Computed values

With PBEsol on HSE06 geometries, we obtain for Ga on Al's site next to Ge on Al's site in wurtzite AlN (P63mc) (charge 0, spin 1/2, about Cs symmetry, nucleus: Al with 4 N at 1.86 to 1.89 Å, 3.19 Å from the atom with the most spin) (remark: this charge is never the stable one) a ²⁷Al nuclear quadrupole coupling constant (NQCC) of 1.66 MHz and a spin density integrated over the atom's Voronoi cell of 0.015 electrons.